According to LAK on r2SCAN geometries, an In atom (bonded to 4 O; 2.79 Å from the defect) at an O vacancy (charge +2; the missing O was bonded to 2 In, 1 Ga and 1 Zn; nearest metals Ga at 2.0 Å, Zn at 2.0 Å, In at 2.2 Å, In at 2.7 Å and In at 2.8 Å) in low-density amorphous InGaZnO₄ (5.53 g/cm³) (remark: such values missed their lab check, which had only other elements; a learned potential made the glass) has a ¹¹⁵In C_Q of 236 MHz.
At the LAK on r2SCAN geometries level, an In atom (bonded to 5 O; 2.56 Å from the defect) at interstitial H (charge +1; as a hydroxyl; nearest metals Zn at 2.4 Å, Zn at 2.5 Å, In at 2.6 Å, Ga at 2.6 Å and In at 2.7 Å) in In-Ga-Zn oxide (amorphous, 1:3:2 metal atomic ratio) (remark: such values missed their lab check, which had only other elements; a learned potential made the glass) shows a ¹¹⁵In C_Q of 223 MHz.
According to LAK on r2SCAN geometries, an In atom (bonded to 6 O at 2.12 to 2.34 Å) (the higher in coupling of 2 such) in In-Ga-Zn oxide (amorphous, 2:2:1 metal atomic ratio) (quenched structure 7, no defects) (remark: such values missed their lab check, which had only other elements; a learned potential made the glass) has a ¹¹⁵In C_Q of 163 MHz.
At the HSE06 on r2SCAN geometries level, an In atom (bonded to 4 O; 3.55 Å from the defect) at interstitial H (charge -1; as H on metal; nearest metals In at 1.8 Å, In at 2.0 Å, In at 2.4 Å, In at 3.2 Å and In at 3.6 Å) in In-Ga-Zn oxide (amorphous, 4:1:1 metal atomic ratio) (remark: such values missed their lab check, which had only other elements; a learned potential made the glass; the structure isn't a minimum in HSE06; usually not the lowest form at this charge; includes a lasting rearrangement of the glass) shows a ¹¹⁵In C_Q of -280 MHz.
According to r2SCAN, an In atom (bonded to 6 O at 2.07 to 2.52 Å) in amorphous indium-gallium oxide (1:1 In:Ga) (quenched structure 2, no defects) (remark: such values missed their lab check, which had only other elements; a learned potential made the glass) has a ¹¹⁵In C_Q of 150 MHz and an EFG asymmetry parameter η of 0.09.
According to LAK on r2SCAN geometries, an In atom (bonded to 6 O at 2.11 to 2.47 Å) in In-Ga-Zn oxide (amorphous, 3:1:1 metal atomic ratio) (quenched structure 3, no defects) (remark: such values missed their lab check, which had only other elements; a learned potential made the glass) has a ¹¹⁵In C_Q of 320 MHz.
According to LAK on r2SCAN geometries, an In atom (bonded to 6 O at 2.09 to 2.31 Å) in In-Ga-Zn oxide (amorphous, 3:1:2 metal atomic ratio) (quenched structure 1, no defects) (remark: such values missed their lab check, which had only other elements; a learned potential made the glass) has a ¹¹⁵In C_Q of 207 MHz.
According to r2SCAN, an In atom (bonded to 5 O; to 6 O without the defect; 2.60 Å from the defect) at an O vacancy (charge +2; the missing O was bonded to 4 In; nearest metals In at 2.3 Å, In at 2.3 Å, In at 2.6 Å, In at 2.6 Å and In at 3.3 Å) in In-Ga-Zn oxide (amorphous, 4:2:3 metal atomic ratio) (remark: such values missed their lab check, which had only other elements; a learned potential made the glass) has a ¹¹⁵In C_Q of -257 MHz and an EFG asymmetry parameter η of 0.81.
According to r2SCAN, an In atom (bonded to 5 O; to 6 O without the defect; 2.44 Å from the defect) at an O vacancy (charge +2; the missing O was bonded to 2 In and 2 Zn; nearest metals In at 2.4 Å, Zn at 2.7 Å, In at 2.8 Å, Zn at 3.2 Å and In at 3.6 Å) in amorphous In-Ga-Zn oxide (In:Ga:Zn = 2:1:2) (remark: such values missed their lab check, which had only other elements; a learned potential made the glass; includes a lasting rearrangement of the glass) has a ¹¹⁵In C_Q of -221 MHz and an EFG asymmetry parameter η of 0.14.
According to LAK on r2SCAN geometries, an In atom (bonded to 6 O at 2.09 to 2.27 Å) in In₂O₃ in the amorphous phase (quenched structure 4, no defects) (remark: such values missed their lab check, which had only other elements; a learned potential made the glass) has a ¹¹⁵In C_Q of 175 MHz.
At the HSE06 on r2SCAN geometries level, an In atom (bonded to 6 O at 2.11 to 2.44 Å) in amorphous indium-zinc oxide (2:1 In:Zn) (quenched structure 2, no defects) (remark: such values missed their lab check, which had only other elements; a learned potential made the glass) shows a ¹¹⁵In C_Q of 314 MHz.
At the r2SCAN level, an In atom (bonded to 5 O; 2.73 Å from the defect) at interstitial H (charge +1; as a hydroxyl; nearest metals Ga at 2.5 Å, Zn at 2.6 Å, Zn at 2.6 Å, Ga at 2.7 Å and In at 2.7 Å) in In-Ga-Zn oxide (amorphous, 1:1:2 metal atomic ratio) (remark: such values missed their lab check, which had only other elements; a learned potential made the glass; the sign means little, as η is near 1) shows a ¹¹⁵In C_Q of 210 MHz and an EFG asymmetry parameter η of 0.91.
At the LAK on r2SCAN geometries level, an In atom (bonded to 5 O; 3.18 Å from the defect) at interstitial H (charge -1; as a hydroxyl; nearest metals Zn at 2.5 Å, Ga at 2.6 Å, In at 2.8 Å, In at 2.9 Å and In at 3.0 Å) in In-Ga-Zn oxide (amorphous, 2:3:1 metal atomic ratio) (remark: such values missed their lab check, which had only other elements; a learned potential made the glass; metals trap two of the electrons, and in HSE06 such forms are almost never as stable as charge +1; includes a lasting rearrangement of the glass) shows a ¹¹⁵In C_Q of -312 MHz.
According to LAK on r2SCAN geometries, an In atom (bonded to 5 O; 3.67 Å from the defect) at an O vacancy (charge +2; the missing O was bonded to 3 In and 1 Zn; nearest metals In at 2.0 Å, In at 2.2 Å, In at 2.6 Å, Zn at 2.8 Å and Zn at 2.9 Å) in amorphous indium-zinc oxide (1:3 In:Zn) (remark: such values missed their lab check, which had only other elements; a learned potential made the glass; includes a lasting rearrangement of the glass) has a ¹¹⁵In C_Q of 197 MHz.
According to HSE06 on r2SCAN geometries, an In atom (bonded to 5 O; to 6 O without the defect; 2.14 Å from the defect) at an O vacancy (charge 0; the missing O was bonded to 3 In and 1 Zn; nearest metals Zn at 1.8 Å, In at 1.9 Å, In at 2.1 Å, In at 2.2 Å and In at 3.6 Å) in In-Ga-Zn oxide (amorphous, 2:1:1 metal atomic ratio) (remark: such values missed their lab check, which had only other elements; a learned potential made the glass; includes a lasting rearrangement of the glass; the sign means little, as η is near 1) has a ¹¹⁵In C_Q of 175 MHz.
According to r2SCAN with semicore states, an In atom (bonded to 6 O at 2.17 to 2.28 Å) in amorphous indium-zinc oxide (1:1 In:Zn) (quenched structure 2, no defects) (remark: such values missed their lab check, which had only other elements; a learned potential made the glass) has a ¹¹⁵In C_Q of -166 MHz.
At the LAK on r2SCAN geometries level, an In atom (bonded to 5 O; 3.61 Å from the defect) at an O vacancy holding one H (charge +1; as H on metal; the missing O was bonded to 2 In, 1 Ga and 1 Zn; nearest metals In at 2.1 Å, Zn at 2.2 Å, In at 2.2 Å, Ga at 2.4 Å and In at 3.6 Å) in In-Ga-Zn oxide (amorphous, 10:1:1 metal atomic ratio) (remark: such values missed their lab check, which had only other elements; a learned potential made the glass; the sign means little, as η is near 1) shows a ¹¹⁵In C_Q of -176 MHz.
At the LAK on r2SCAN geometries level, an In atom (bonded to 5 O; 3.47 Å from the defect) at interstitial H (charge -1; as H on metal; nearest metals Ga at 1.5 Å, Ga at 3.0 Å, In at 3.0 Å, Ga at 3.1 Å and Ga at 3.2 Å) in amorphous In-Ga oxide (In:Ga = 3:1) (remark: such values missed their lab check, which had only other elements; a learned potential made the glass; usually not the lowest form at this charge) shows a ¹¹⁵In C_Q of -78 MHz.
At the HSE06 on r2SCAN geometries level, an In atom (bonded to 5 O; 3.47 Å from the defect) at interstitial H (charge -1; as a hydroxyl; nearest metals In at 2.6 Å, Ga at 2.6 Å, In at 2.6 Å, Ga at 2.9 Å and Ga at 3.3 Å) in In-Ga-Zn oxide (amorphous, 1:2:1 metal atomic ratio) (remark: such values missed their lab check, which had only other elements; a learned potential made the glass; metals trap two of the electrons, and in HSE06 such forms are almost never as stable as charge +1; includes a lasting rearrangement of the glass; the sign means little, as η is near 1) shows a ¹¹⁵In C_Q of -220 MHz.
At the r2SCAN level, an In atom (with a share of the trapped electrons; neighbours O at 2.07, 2.22, 2.23, 2.36 and 2.42 Å; nearest metal In at 3.01 Å; 2.06 Å from the defect) at an O vacancy (charge 0; the missing O was bonded to 4 In; nearest metals In at 1.7 Å, In at 1.9 Å, In at 2.1 Å, In at 2.6 Å and Zn at 3.2 Å) in amorphous In-Ga-Zn oxide (In:Ga:Zn = 5:1:3) (remark: such values missed their lab check, which had only other elements; a learned potential made the glass; it may ionize in a larger cell) shows a ¹¹⁵In C_Q of -265 MHz and an EFG asymmetry parameter η of 0.88.
At the HSE06 on r2SCAN geometries level, an In atom (bonded to 6 O at 2.06 to 2.54 Å) in amorphous indium-gallium oxide (1:5 In:Ga) (quenched structure 1, no defects) (remark: such values missed their lab check, which had only other elements; a learned potential made the glass) shows a ¹¹⁵In C_Q of -268 MHz.
According to LAK on r2SCAN geometries, an In atom (bonded to 6 O at 2.14 to 2.55 Å) in amorphous indium-gallium oxide (2:1 In:Ga) (quenched structure 1, no defects) (remark: such values missed their lab check, which had only other elements; a learned potential made the glass) has a ¹¹⁵In C_Q of -152 MHz.
At the r2SCAN level, an In atom (bonded to 6 O; to 5 O without the defect; 2.52 Å from the defect) at interstitial H (charge -1; as a hydroxyl; nearest metals Ga at 2.5 Å, In at 2.5 Å, In at 2.6 Å, In at 2.7 Å and Zn at 2.8 Å) in In-Ga-Zn oxide (amorphous, 1:1:4 metal atomic ratio) (remark: such values missed their lab check, which had only other elements; a learned potential made the glass; it may ionize in a larger cell; metals trap two of the electrons, and in HSE06 such forms are almost never as stable as charge +1; includes a lasting rearrangement of the glass) shows a ¹¹⁵In C_Q of -193 MHz and an EFG asymmetry parameter η of 0.74.